First-principles data

compound  system  theory  Hirshfeld charge on each Cl atom [e]  Hirshfeld charge on each CH2 group [e]  Hirshfeld spin population on each Cl atom  Hirshfeld spin population on each CH2 group
gaseous CH2ClCH2Cl⁺  doublet, cation of: 1,2-dichloroethane  ωB97X-D3(BJ)  0.29  0.21  0.49  0.01